compound, space group, theory, energy relative to anatase [meV per atom]
rutile TiO2, P42/mnm, Buckingham (force field), -101.1